DFT results

| Compound | Symmetry | experiment | Theory | Result |
|---|---|---|---|---|
| α-arsenic telluride | C2/m, #12 | band gap = 1.0 eV (monoclinic, 0 K) | HSE | calculated direct band gap 0.88 eV |
| NbSiO4 | I41/amd, #141 | - | r²SCAN | calculated direct band gap 1.21 eV |
| Hf2SnS5 | P3m1, #156 | - | GGA-PBE | calculated direct band gap 1.13 eV |
| lanthanum sulfide chloride (LaSCl) | Pnma, #62 | - | HSE | calculated direct band gap 4.00 eV |
| Sr3CdCl8 | R-3m, #166 | - | vdW-DF3-opt2 | calculated direct band gap 3.01 eV |
| AuGa2O4H | R-3m, #166 | - | HSE | calculated direct band gap 2.97 eV |
| RbCo2TeO6 | C2, #5 | - | HSE | calculated direct band gap 3.70 eV |
| Ti5Sn2S12 | C2/m | - | HSE | calculated direct band gap 0.95 eV |
| double perovskite Sr2LuBiO6 | - | - | HSE | calculated direct band gap 3.90 eV |
| Ba3MgTi2O8 | P-3m1, #164 | - | r2SCANh | calculated direct band gap 5.98 eV; ρ 5.08 g cm⁻³; formation energy with respect to competing phases 30 meV/atom |
| CaAc2S4 | Pbam, #55 | - | HSE | calculated direct band gap 2.45 eV |
| LiCdF3 | Pnma | - | HSE | calculated direct band gap 5.48 eV |
| RbAgSe | P4/nmm, #129 | - | HSE | calculated direct band gap 1.41 eV |
| Cs3Au3As2 | R-3m | - | HSE | calculated direct band gap 1.91 eV |
| LiScBr2 | P63/mmc, #194 | - | HSE | calculated direct band gap 1.18 eV |
| Lu3SeSF5 | R3m, #160 | - | HSE | calculated direct band gap 3.96 eV |
| Rb2Pd | Fm-3m, #225 | - | GGA-PBE | calculated direct band gap 0.90 eV |
| Na3Mg2Cd4P5 | R-3m, #166 | - | HSE | calculated direct band gap 1.09 eV |
| berlinite (aluminum phosphate) | - | - | HSE | calculated direct band gap 7.82 eV |
| Mg2NCl | R3m | - | HSE | calculated direct band gap 3.20 eV |
| OsSbAs | P2/m, #10 | - | HSE | calculated direct band gap 1.35 eV |
| cadmium metaborate (CdB2O4) | P21/c, #14 | - | HSE | calculated direct band gap 5.10 eV; ρ 4.35 g cm⁻³ |
| Na3CuFe2O6 | R-3m, #166 | - | r2SCAN+U | calculated direct band gap 1.08 eV |
| Li2ZnAl2S5 | P21, #4 | - | r2SCANh | calculated direct band gap 4.72 eV; ρ 2.47 g cm⁻³ |
| KNiO2 | P3121 | - | r2SCAN+U | calculated direct band gap 1.18 eV |
| LiScS2 | R-3m, #166 | - | r²SCAN | calculated direct band gap 2.80 eV |
| KSr2GdTe4 | I4/mmm | - | r2SCAN+rVV10 | calculated direct band gap 1.70 eV |
| KTlF4 | P4/mmm, #123 | - | HSE | calculated direct band gap 4.09 eV |
| Cs2RbHgF5 | Pmm2 | - | HSE | calculated direct band gap 4.95 eV |
| chalcopyrite silver indium sulfide | - | band gap = 1.87 eV (tetragonal chalcopyrite) | HSE | calculated direct band gap 1.47 eV |
| MgOs2O6 | P42/mnm | - | r²SCAN | calculated direct band gap 0.40 eV |
| ordered Cs0.5K0.5HgCl3 | I422, #97 | - | HSEsol | calculated direct band gap 1.65 eV; calculated energy gap including spin-orbit interaction 1.43 eV; ρ 4.40 g cm⁻³; formation energy with respect to competing phases 39 meV/atom |